## CF3CH2OH on α-cristobalite SiO2(101) with 4.9 single silanols per nm², coverage 0.61 per nm², intact
r2SCAN+rVV10 results
sum of the net atomic Bader charges over the adsorbate: 0.00 e
vacuum-level change caused by the adsorbate: -0.08 eV